Simulation summary

| Compound | Space group | System | Functional | Donor level below the CBM (DD-RSH-CAM) [eV] | Deepest defect level from the nearest band edge (DD-RSH-CAM) [eV] |
|---|---|---|---|---|---|
| Hg2Cd2ZnSe5 | I-4m2 | selenium-on-zinc antisite defect | the study of a defect in DD-RSH-CAM (with r²SCAN+rVV10's lattice and size correction) | 0.78 | 0.33 |